N12 run on triclinic C₁₆H₁₀HgN₄O₂ in P1̄ finished: hole mass (harmonic mean over directions) = 2.000 m_e
GLLB-SC run on monoclinic NS₃F in Pc (remark: doubtful) finished: hole mass (harmonic mean over directions) = 3.535 m_e
DFT (LDA) run on orthorhombic CBr₃F in Pnma finished: hole mass (harmonic mean over directions) = 2.117 m_e
rev-vdW-DF2 run on rhombohedral SnS₂ in R3̄m, at p = 2 GPa finished: hole mass (harmonic mean over directions) = 0.642 m_e
DFT-HSE06 run on tetragonal In₂B₃N₅ in I4̄m2 (remark: doubtful) finished: hole mass (harmonic mean over directions) = 0.616 m_e
DFT-PBEsol run on rhombohedral Na₄CdAs₂ in R3̄m finished: hole mass (harmonic mean over directions) = 0.611 m_e, shear modulus (Hill average) = 10.89 GPa, Young's modulus (Hill average) = 28.04 GPa, elastic constant C11 = 42.48 GPa, elastic constant C12 = 10.44 GPa
DFT-PBEsol run on monoclinic SnGeSTe in Pm, uniaxially strained by +3% along [010], zero transverse strain finished: hole mass (harmonic mean over directions) = 0.259 m_e
DFT-PBEsol run on tetragonal KNbO₃ in P4mm, +2% biaxial strain parallel to (110), zero out-of-plane strain (remark: doubtful) finished: hole mass (harmonic mean over directions) = 1.514 m_e
TASK run on Ba2Si3O8 in P21, -1.5% biaxial strain in the (001) plane (remark: doubtful) finished: hole mass (harmonic mean over directions) = 6.356 m_e
rVV10 run on monoclinic Pb₂H₄O₂SSe in Pc finished: hole mass (harmonic mean over directions) = 0.637 m_e
DFT-r2SCAN run on tetragonal Na₂UF₈ in I4/mmm, ε_biax = +2.4% in the (001) plane finished: hole mass (harmonic mean over directions) = 4.148 m_e, energy relative to the unstrained cell = 2.000 meV/atom, mean in-plane stress, positive in tension = 0.874 GPa
WC run on tetragonal Li₅PSe in P4/mmm (remark: doubtful) finished: hole mass (harmonic mean over directions) = 0.454 m_e
DFT-r2SCAN run on rhombohedral Li₇NbO₆ in R3, +2% biaxial strain parallel to (112̄0), zero out-of-plane strain finished: hole mass (harmonic mean over directions) = 1.323 m_e, energy relative to the unstrained cell = 4.428 meV/atom, mean in-plane stress, positive in tension = 4.761 GPa
DFT-PBEsol run on cubic SrSiCl₆ in Fm3̄m, at the lattice parameters of BaSiCl₆ (remark: doubtful) finished: hole mass (harmonic mean over directions) = 2.518 m_e
rVV10 run on Kr in Fm-3m, at 6 GPa (remark: doubtful) finished: hole mass (harmonic mean over directions) = 0.962 m_e
WC run on orthorhombic Ca₂MgTe₃ in Immm finished: hole mass (harmonic mean over directions) = 0.329 m_e
DFT-PBEsol run on rhombohedral Cd₆S₅Te in R3, uniaxially strained by -0.5% along [11̄00] finished: hole mass (harmonic mean over directions) = 0.305 m_e, energy relative to the unstrained cell = 0.131 meV/atom, uniaxial stress, positive in tension = -0.234 GPa
DFT-PBEsol run on Sr10N4SeS3 in P1, -3% biaxial strain in the (010) plane, other dimensions held finished: hole mass (harmonic mean over directions) = 1.750 m_e, energy relative to the unstrained cell = 18.62 meV/atom, mean in-plane stress, positive in tension = -4.274 GPa
DFT-PBEsol run on ZrS₂, 2D form finished: hole mass (harmonic mean over directions) = 0.244 m_e
mBEEF run on triclinic C₃₈H₄₀Cl₆N₆O₂S₂ in P1̄, at p = 2 GPa finished: hole mass (harmonic mean over directions) = 0.870 m_e
LMBJ run on tetragonal LiAgTlAlS₄ in I4̄ finished: hole mass (harmonic mean over directions) = 2.063 m_e
r2SCAN+rVV10 run on C3H6MoN2O6 in P21/m, at 1.5 GPa (remark: doubtful) finished: hole mass (harmonic mean over directions) = 5.028 m_e
DFT (LDA) run on monoclinic MgZn₅STe₃Se₂ in Pm finished: hole mass (harmonic mean over directions) = 0.226 m_e
r2SCAN+D3(BJ) run on monoclinic Al₃B₃N₅P in Cm (remark: doubtful) finished: hole mass (harmonic mean over directions) = 0.526 m_e
r2SCAN+D3(BJ) run on C5H5NO in P41212 finished: hole mass (harmonic mean over directions) = 3.645 m_e
DFT-PBEsol run on trigonal RhC₆N₆H₃ in P3̄1m, ε_biax = +2.4% in the (0001) plane finished: hole mass (harmonic mean over directions) = 3.261 m_e, energy relative to the unstrained cell = 0.491 meV/atom, mean in-plane stress, positive in tension = 0.342 GPa
DFT (LDA) run on orthorhombic AlVO₄ in Cmcm finished: hole mass (harmonic mean over directions) = 1.892 m_e
DFT-r2SCAN run on trigonal Ac₂O₃ in P3̄m1, ε_biax = -3% in the (0001) plane finished: hole mass (harmonic mean over directions) = 1.129 m_e, energy relative to the unstrained cell = 24.01 meV/atom, mean in-plane stress, positive in tension = -7.117 GPa
DFT-r2SCAN run on cubic La₃Ag₃Sb₄ in I4̄3d, at the lattice parameters of La₃Au₃Sb₄ finished: hole mass (harmonic mean over directions) = 0.531 m_e
DFT-r2SCAN run on rhombohedral AgGaS₂ in R3̄m, shear strain of +0.75% between the [112̄0] and [11̄00] directions (remark: doubtful) finished: hole mass (harmonic mean over directions) = 0.581 m_e
DFT-PBEsol run on C2H6Cl2STe in P21 finished: hole mass (harmonic mean over directions) = 5.206 m_e
DFT-r2SCAN run on rhombohedral Pb₃Cd₂S₃Te₂ in R3m, uniaxially strained by -1.5% along [11̄00] finished: hole mass (harmonic mean over directions) = 0.438 m_e, energy relative to the unstrained cell = 0.990 meV/atom, uniaxial stress, positive in tension = -0.767 GPa